Simulation summary

Within GGA-PBEsol, the (010) surface of CuSnBiSe3 (P21/m) (8.1 Å film) is found to have an ionization energy of 4.97 eV.